H interstitial close to the Ge(110)/GeO2 interface (7.7 Å into the Ge from interface 1, bonded to 2 Ge at charge +1, bonded to 1 Ge at charge -1) was studied in HISS (remark: one site in one model; its depth differs with its charge; the same calculation in HSE06 missed its lab check), where its defect level (+1/-1) above E_V of germanium equals 0.58 eV.